Simulation summary

At the rev-vdW-DF2 level, the reaction CHCHCCH* → C2H2* + CHC* on Mo(110) shows a d(C–C) at the saddle point for the bond being cleaved of 1.85 Å, a magnitude of the imaginary vibrational wavenumber at the saddle point, slab kept rigid of 272 cm^-1, a Bader charge on the adsorbate in the transition state (net) of -2.13 e and a zero-point energy contribution to the forward activation barrier of -0.05 eV.